DFT results

| crystal | space group | system | method | remark | highest Γ-point phonon frequency [cm⁻¹] | experimental value |
|---|---|---|---|---|---|---|
| rock salt tantalum(IV) carbide | - | -1.5% uniaxial strain along [111] | N12 | without LO-TO splitting | 602 | - |
| VTiTaN₃ | No. 174 | - | DFT (PBEsol) | without LO-TO splitting | 713 | - |
| Cr₂Ti₃Si₂C₇ | No. 160 | - | SevenNet-l3i5 (machine-learned potential) | without LO-TO splitting | 819 | - |
| RhLaP | No. 109 | -2.4% uniaxial strain along [110] | MACE-MPA-0 (machine-learned potential) | without LO-TO splitting | 261 | - |
| alpha-germanium(II) telluride | - | -0.5% uniaxial strain along [1-100] | MACE-MPA-0 (machine-learned potential) | without LO-TO splitting | 141 | unstrained GeTe (rhombohedral, R3m): highest zone-centre phonon 123 cm⁻¹ (A1 mode, Raman) |
| SrScZn4 | Pmmm | on the lattice of CaScZn4 | DFT (PBEsol) | without LO-TO splitting | 247 | - |
| TaHfCSb | No. 187 | - | DFT (PBEsol) | without LO-TO splitting | 615 | - |
| platinic oxide (PtO₂) | No. 164 | on the lattice of NiO2 | HSE06+D3 | without LO-TO splitting | 667 | unstrained PtO2 (α, P-3m1): highest zone-centre phonon 560 cm⁻¹ (Eg, highest of Raman-active modes only, Raman scattering) |
| LiKRbP | No. 186 | - | PET-OMat-S (machine-learned potential) | without LO-TO splitting | 294 | - |
| davemaoite (monocalcium silicate) | No. 221 | - | DFT (PBEsol) | without LO-TO splitting | 735 | - |
| Ta₄N₃ | No. 139 | +1.6% uniaxial strain along [001] | DFT (PBEsol) | without LO-TO splitting | 598 | - |
| Pd2In3 | P-3m1 | - | HSE03 | doubtful: the k-mesh, or the interpolation on it, may be too coarse; without LO-TO splitting | 184 | - |